Q: What does HSE06@PBE give for the (010) surface of Al3PAs2 (Imm2) (18.0 Å film)?
A: The calculated band gap is 1.7 eV.